Computed values

Ta3NbO5 (space group Cm) by PBEsol => E_f -1.97 eV per atom
ScHfZr6 (space group P-6m2) by LDA (remark: doubtful: it includes the strain energy of another functional's geometry) => E_f 0.02 eV per atom
Pt7Co (space group Fm-3m) by PBEsol => E_f -0.02 eV per atom
cadmium tin arsenide (CdSnAs2) (space group Ama2) by SevenNet-l3i5 (machine-learned potential) => E_f -0.12 eV per atom [experiment: CdSnAs2 (I-42d): formation enthalpy = -60.7 kJ/mol]
Ca2BiTaO6 (space group Amm2) by MACE-MPA-0+D3(BJ) (machine-learned potential) => E_f -2.61 eV per atom
MgCd3SeTe3 (space group Cm) by r2SCAN => E_f -0.74 eV per atom
Y2Pt3PdZn2 (space group P3m1) by r2SCAN => E_f -1.01 eV per atom
Nb9S8 (space group P1) by PET-OMat-S (machine-learned potential) => E_f -0.89 eV per atom
NaAuTe2 (space group C2/m) by r2SCAN => E_f -0.51 eV per atom
B4N2PSb (space group R3m) by PET-OMat-S (machine-learned potential) (remark: doubtful: it includes the strain energy of another functional's geometry) => E_f 0.14 eV per atom
AsCu3 (space group Pm-3m) by OFR2 => E_f 0.05 eV per atom [experiment: AsCu3 (phase not stated): formation enthalpy = -2.8 kcal/mol (298 K)]
Cu6GaSb (space group Pmm2) by AM05 => E_f -0.01 eV per atom